Computed values

Si dangling bond (backed by three O) with added Br near the interface of SiO2 on Si0.75Ge0.25(110) strained to Si, in the amorphous SiO2, 4.3 Å away from interface 2 by hybrid DFT (HSE06) (remark: one site in one model) => total spin moment in charge state 0 0.00 μ_B, minimum bond length at the Br atom (Br–Si bond), charge state 0 2.155 Å, IAO atomic charge of Br for the defect in charge state 0 -0.20 e
single N atom on free-standing 1H-WS2 (monolayer), two S vacancies, one per face, at the shortest possible distance, in the landing configuration by HSE06-D3(BJ) on r2SCAN+rVV10 geometries => net magnetic moment 1 μ_B, calculated Eg at Γ (79-atom periodic sheet) 0.93 eV
O dangling bond (backed by one Hf) with added H near the interface of amorphous HfO2 on monolayer MoS2, in the amorphous HfO2, 2.0 Å away from interface 1 by HSE06+D3(BJ) (remark: one site in one model) => total spin moment in charge state 0 0.00 μ_B
one N2 molecule on free-standing pristine monolayer InSe, at the physisorption minimum by r2SCAN+rVV10 => net magnetic moment 0.00 μ_B
interstitial O near the interface of a-SiO2 on a-InGaZnO4 (interface model 2), z = 5.2 Å into a-InGaZnO4 (z = 0 at interface 2), nearest bonded atoms 1 O at q = +2, 1 Si and 2 Zn at q = -2 by hybrid DFT (HSE06) (remark: one site in one model; its depth differs with its charge) => total spin moment in charge state -1 1 μ_B, minimum bond length at the O atom (O–Si bond), charge state -1 1.609 Å, IAO atomic charge of O for the defect in charge state -1 -1.14 e, Hirshfeld spin population of the most spin-polarized atom, O, charge state -1 0.88 μ_B
O vacancy near the amorphous La2O3/amorphous SiO2 interface, 0.8 Å from interface 2 in a-La2O3, coordinated by 3 La and 1 Si by hybrid DFT (HSE06) (remark: one site in one model) => total spin moment in charge state +2 0.00 μ_B, shortest distance between neighbouring atoms across the vacancy, Si-La, charge state +2 3.71 Å
single Cl atom on free-standing 1H-MoS2 (monolayer), two S vacancies, one per face, at the shortest possible distance, at the TS for diffusion through the layer by r2SCAN+rVV10 (remark: bonds of the sheet break open) => net magnetic moment 1 μ_B, largest absolute site moment pointing against the main moment, in its PAW sphere 0.78 μ_B, largest site-projected magnetic moment, absolute value within its PAW sphere 0.82 μ_B
missing O atom near the interface of an Al2O3 film on Si(001), depth 0.5 Å in the amorphous Al2O3 from interface 2, the bottom (001) face of Si against Al2O3, site with 1 Al + 1 Si neighbours by hybrid DFT (HSE06) (remark: one site in one model) => total spin moment in charge state 0 0.00 μ_B, shortest distance between neighbouring atoms across the vacancy, Si-Al, charge state 0 2.57 Å
C interstitial near the amorphous Al2O3/amorphous InGaZn4O7 interface, 0.1 Å into the amorphous Al2O3 from interface 2, bonded to 2 O + 1 Zn at charge +3, bonded to 1 Ga + 1 O + 1 Zn at charge 0 by hybrid DFT (HSE06) (remark: one site in one model) => total spin moment in charge state +1 1 μ_B, minimum bond length at the C atom (C–O bond), charge state +1 1.169 Å, IAO atomic charge of C for the defect in charge state +1 -0.09 e, Hirshfeld spin population of the most spin-polarized atom, C, charge state +1 0.32 μ_B
C on Si's site with added H near the interface of nitrided SiO2 on 4H-SiC(11-20), 2.3 Å into the 4H-SiC from interface 1 by hybrid DFT (HSE06) (remark: one site in one model; the passivant doesn't stay bonded at the defect) => total spin moment in charge state 0 1 μ_B, Hirshfeld spin population of the most spin-polarized atom, C, charge state 0 0.47 μ_B
N vacancy with added H near the interface of Si3N4 on the polar faces of Al0.25Ga0.75N, 1.2 Å into a-Si3N4 from interface 1, where Si3N4 meets the metal-polar (0001) face of Al0.25Ga0.75N by hybrid DFT (HSE06) (remark: one site in one model; the passivant doesn't stay bonded at the defect; its depth differs with its charge) => total spin moment in charge state +2 0.00 μ_B, minimum bond length at the H atom (H–N bond), charge state +2 1.030 Å, IAO atomic charge of H for the defect in charge state +2 0.30 e
oxygen-vacancy–hydrogen complex near the interface of o-Hf0.5Zr0.5O2(100) grown on a-SiO2, within orthorhombic-phase Hf0.5Zr0.5O2 at a distance of 0.3 Å from interface 2 by hybrid DFT (HSE06) (remark: one site in one model; the passivant doesn't stay bonded at the defect; its depth differs with its charge) => total spin moment in charge state +1 0.00 μ_B, minimum bond length at the H atom (H–O bond), charge state +1 0.963 Å, IAO atomic charge of H for the defect in charge state +1 0.40 e
near-interface H interstitial in HfO2/Ge(001), 1.2 Å into the Ge from interface 2, the lower (001) face of Ge against HfO2, bonded to 1 O at charge +1, bonded to 1 O at charge -1 by hybrid DFT (HSE06) (remark: one site in one model; the H stays a proton, with its electrons on the stack's own atoms; its depth differs with its charge) => total spin moment in charge state -1 0.00 μ_B, minimum bond length at the H atom (H–O bond), charge state -1 0.986 Å, IAO atomic charge of H for the defect in charge state -1 0.35 e
As_In near the interface of HfO2 on InAs(001) with In termination, 6.7 Å into the InAs from interface 2, the lower cation-terminated (001) face of InAs against HfO2, at a site bonded to 4 As by hybrid DFT (HSE06) (remark: one site in one model) => total spin moment in charge state 0 0.00 μ_B, shortest bond length of the As atom, to As, charge state 0 2.583 Å, IAO atomic charge of As for the defect in charge state 0 0.22 e
Zn_Hf point defect close to the interface of amorphous HfO2 on amorphous InGa3Zn2O8, d = 1.3 Å from interface 2 into a-HfO2, local coordination 6 × O by hybrid DFT (HSE06) (remark: one site in one model) => total spin moment in charge state -1 1 μ_B, minimum bond length at the Zn atom (Zn–O bond), charge state -1 1.990 Å, IAO atomic charge of Zn for the defect in charge state -1 1.53 e, Hirshfeld spin population of the most spin-polarized atom, O, charge state -1 0.70 μ_B
one S atom on suspended monolayer hexagonal BN with a tetravacancy of one N and its three bonded neighbours, in the landing configuration by rev-vdW-DF2 on r2SCAN+rVV10 geometries (remark: bonds of the sheet break open) => net magnetic moment 2 μ_B